Simulation summary

Sn3GeTe4Se4, ultrathin sheet by DFT-LDA → density of states within about 0.4 eV of the Fermi level 0.422 states/eV per atom
Be2Si2As3P (Pm) by SevenNet-l3i5 (machine-learned potential) → volume 18.8 Å³ per atom
rhombohedral InS (R3m), ultrathin sheet, 1 layer by HSE06@PBE → ionization potential 6.90 eV
monoclinic GeSiP2 (Cm) by MACE-MPA-0+D3(BJ) (machine-learned potential) → formation energy -0.08 eV per atom